Calculated properties

Crystal	Space group	Functional	Spin magnetisation [T]
FeRuRhGa	F-43m	r2SCAN + SOC	0.91
Fe₂CoSn	F-43m	r2SCAN + SOC	1.40
Fe4Pd5Cu	P4/mmm	r2SCAN + SOC	1.22
Ca(VO)₂(PO₄)₂	Fdd2	r2SCAN + SOC	0.14